Calculated properties

A (100) slab of NiCoFe [I4mm] (6.1 Å film) was studied in r2SCAN, where its WF equals 4.3 eV.
The (11-20) surface of CdZn4S5 [R3m] (3.8 Å film) was studied in PBE, where its CBM depth below vacuum equals 3.1 eV.
Within optB88-vdW, neutral antisite Se on the Te sublattice in TiSeTe [P3̄m1] (under +1% of biaxial strain in the (0001) plane (on the ordered crystal's own axes), 24-atom cell, from the pure elements) (remark: doubtful: it includes the strain energy of another functional's geometry) is found to have a formation energy E_f of -0.8 eV.
Within PBE+D3(BJ), a neutral vacant S site (site 2 of 5) in V₂W₂S₅Te₃ [Cm] (24-atom cell, from the pure elements) is found to have a formation energy E_f of 3.6 eV.